Computed values

With r2SCAN, we obtain for a self-trapped electron polaron in Al1 C1 O1 Sc1 [P6_3mc] (remark: no self-trapped carrier was found) a self-trapping energy EST of 0.00 eV.
Calculations on platinum hopping between interstitial positions in corundum Al2O3 (q=+2, unpaired electrons: 2) with RPA+ on r2SCAN's orbitals (remark: If the spin changes on the way, to 0 unpaired electrons, the barrier in r2SCAN could be as low as 1.50 eV; If the spin changes on the way, to 0 unpaired electrons, the barrier in HSE06 could be as low as 1.47 eV; this method missed its lab check) yield a barrier to long-range migration in 3D of 2.89 eV.
Calculations on Bi on Pd's site in BiCuPdSe3 [P212121] (in the growth that favours it most) with r2SCAN with HSE06 band edges yield a formation energy at the VBM for charge state -1 of 1.98 eV.
With r2SCAN with HSE06 band edges, we obtain for niobium replacing hafnium in Ba3 F10 Hf1 [Cmcm] a photoluminescence linewidth at room temperature for recombination of a valence-band hole with the defect in charge state 0 of 0.71 eV.
With HSE06, we obtain for the carbon-vacancy pair (C_As–V_As) in zinc-blende AlAs a metastable trap level Et − Ev (2+/+) of 0.78 eV, a metastable trap depth Ec − Et (2+/+) of 1.32 eV, a metastable trap level Et − Ev (+/0) of 0.47 eV, a metastable trap depth Ec − Et (+/0) of 1.62 eV, a metastable trap level Et − Ev (0/-) of 1.73 eV and a metastable trap depth Ec − Et (0/-) of 0.36 eV.
Calculations on vanadium replacing tellurium in Ba2 O6 Sr1 Te1 [R-3] with DD-RSH-CAM (remark: further charges may be stable) yield a trap level Et − Ev (+/-) of 3.02 eV, a trap depth Ec − Et (+/-) of 3.97 eV, a trap level Et − Ev (-/2-) of 3.72 eV and a trap depth Ec − Et (-/2-) of 3.28 eV.
Calculations on lithium replacing mercury in ordered Mg0.25Hg0.75S [P-43m] (growth conditions most conducive to defect formation) with r2SCAN+rVV10 with HSE06 band edges yield a formation energy at the VBM for charge state +1 of 0.47 eV and a formation energy at the VBM for charge state -1 of 1.06 eV.
Calculations on C12H10Cl2CsN2O4 [P-1] with r2SCAN+rVV10 yield an exfoliation energy of 14.1 meV Å⁻², a per-atom exfoliation energy of 14 meV atom⁻¹, a single-layer ionisation potential of 4.68 eV and a monolayer electron affinity of 4.16 eV.
Calculations on the (001) facet of Ba1 Ni2 S4 [P2_1/m] (terminated by half a layer of BaS, with S beneath, from the bulk band edges) with HSE06 yield an electron affinity of 3.2 eV.
Calculations on the (010) facet of Br1 F3 Rb1 Sb1 [P-1] (F-terminated, with Rb beneath, from the bulk band edges) with r2SCAN yield an electron affinity of 2.3 eV.
Calculations on the (10-1) facet of N6 Ta1 Zr5 [C2/m] (N6 Ta1 Zr5-terminated, with N6 Ta1 Zr5 beneath) with r2SCAN yield a Δz of surface N (positive away from the slab center) of 0.09 angstrom, a Δz of surface Zr (positive away from the slab center) of -0.11 angstrom and a Δz of surface Ta (positive away from the slab center) of -0.23 angstrom.
Calculations on chlorine replacing oxygen in columbite TiO2 with r2SCAN with HSE06 band edges (remark: further charges may be stable) yield a photoluminescence linewidth at room temperature for recombination of a valence-band hole with the defect in charge state 0 of 0.56 eV.
Calculations on the (001) facet of β-ZnP2 (ZnP-terminated, with ZnP and P beneath) with r2SCAN yield a surface energy per unit area of 0.8 J/m².
With r2SCAN with HSE06 band edges, we obtain for tin replacing bismuth in Bi6 Hf1 O16 P2 [C2] (Wyckoff position 4c at (0.01, 0, 0.35)) a zero-phonon line for electron capture in charge state 0 of 2.13 eV, a lattice reorganization energy λ (e⁻ capture, initial q = 0) of 1.15 eV, a mean energy of the phonons coupled to electron capture by a center of charge 0 of 53 meV, a lower bound on the Huang–Rhys factor S for electron capture in charge state 0 of 21.6, a classical nonradiative multiphonon (NMP) barrier for electron capture in charge state 0 of 0.21 eV and a PL band maximum ħω_max for radiative capture of a CBM electron in charge state 0 of 0.98 eV.
Calculations on cobalt replacing molybdenum in Mo3 O12 Y2 [Pba2] (4c site at fractional coordinates (0.2, 0.51, 0.09), growth optimized for forming this defect) with r2SCAN with HSE06 band edges (remark: further charges may be stable) yield a defect formation energy with EF halfway between the VBM and CBM of 4.28 eV.
With r2SCAN+rVV10 with HSE06 band edges, we obtain for Co on Bi's site in Cs3Bi2Br9 [P-3m1] (in the growth that favours it most) (remark: further charges may be stable) a defect formation energy with EF halfway between the VBM and CBM of 0.75 eV.